Calculated properties

| crystal | space group | case | experiment | theory | remark | result |
|---|---|---|---|---|---|---|
| Sc4C2S | Cmcm | - | - | Meep, on r2SCAN | - | wire-grid polarizer extinction ratio at 365 nm 21.5 dB; TM transmittance of the wire-grid polarizer at 365 nm 67 % |
| AgPd3S4 | No. 84 | - | - | r2SCAN+rVV10 | - | net magnetization 0.00 μB/atom |
| Al2SnO5 | No. 2 | temperature: 300, grain: 20, mass of: Sn, mass: 28.1 | - | Boltzmann equation in r2SCAN, with Sn's mass set to 28.1 | - | r2SCAN Boltzmann-transport lattice thermal conductivity κ_lat at 300 K, averaged over x, y and z, with the mass of one element artificially changed 13.84 W m⁻¹ K⁻¹; lattice thermal conductivity along the most conductive direction at 300 K (BTE, r2SCAN, atomic mass of one element changed) 17.57 W m⁻¹ K⁻¹; smallest principal component of the lattice thermal conductivity tensor at 300 K from the Boltzmann transport equation with r²SCAN and a modified mass for one element 10.54 W m⁻¹ K⁻¹; lattice thermal conductivity anisotropy κ_max/κ_min at 300 K with one element's mass changed (BTE, r2SCAN) 1.67; isotopically pure average lattice thermal conductivity at 300 K (r2SCAN, BTE, one element's mass changed) 13.87 W m⁻¹ K⁻¹; mean fractional linewidth ⟨Γ/ω⟩ at T = 300 K from the phonon BTE (r2SCAN, one element assigned a different mass) 1.11 % |
| Nb2Te | No. 129 | - | - | DFT-r2SCAN | - | bulk modulus B0 55 GPa |
| Hf3C2O | No. 71 | - | - | DFT-r2SCAN | - | net magnetization 0.00 μB/atom |
| Sr2SnO4 | No. 138 | (100) facet | - | DFT-r2SCAN | - | surface energy σ 1.11 J/m2 |
| Cs2Cd3Te4 | No. 72 | (001) facet | - | r2SCAN+rVV10 | may be polar | surface energy σ 0.70 J/m2 |
| chalcopyrite CuGaSe2 | - | - | band gap = 1.69 eV (single crystal, listed with 7.7 K photoluminescence data) | DFT-HSE06 | - | calculated minimum direct energy gap 1.35 eV |
| CaFe2O4-type BaHo2O4 | - | - | - | DFT-HSE06 | 4f levels left out | calculated E_gap 4.77 eV |
| Na3AlP2 | Ibam | - | - | Boltzmann equation in r2SCAN | - | coherence fraction κC/(κP + κC) at 300 K from r2SCAN BTE calculations 21.17 %; max-to-min anisotropy ratio of the phonon thermal conductivity at 300 K from r²SCAN BTE calculations 1.47; lowest directional κL at 300 K (r2SCAN, phonon BTE) 1.34 W m⁻¹ K⁻¹; mean relative spectral width of the phonon modes at 300 K from Boltzmann transport theory at the r²SCAN level 4.78 %; BTE-calculated mean phonon thermal conductivity κph at 300 K using the r²SCAN functional 1.58 W m⁻¹ K⁻¹ |
| TlAgHgSe3 | No. 8 | (10-1) facet | - | r2SCAN+rVV10 | - | surface energy σ 0.39 J/m2 |
| MgBe2Te3 | No. 36 | - | - | r2SCAN, from the elastic constants | - | compressional wave speed in the polycrystal 4.38 km s⁻¹; polycrystalline shear wave velocity vs 2.45 km s⁻¹; elastic Debye temperature 274 K |
| orthorhombic PdGe | - | (001) facet | - | r2SCAN+rVV10 | - | surface energy σ 1.44 J/m2 |
| MnSnO4 | No. 109 | - | - | DFT-r2SCAN | - | largest atom-resolved magnetic moment 2.49 Bohr magnetons; volume magnetization μ0M 0.00 T; energy gain of the FM state over the most stable alternative spin configuration -16 meV per magnetic atom |
| FeTaSe3 | No. 11 | - | - | r2SCAN+rVV10 | - | average volume per atom 21.9 Å³ per atom |
| cubic BaSnO3 | No. 221 | - | - | phonons at Γ and the response to a field (r2SCAN+rVV10) | - | static dielectric constant εs (AMSET input) 17.6; effective polar phonon frequency in energy units 57 meV |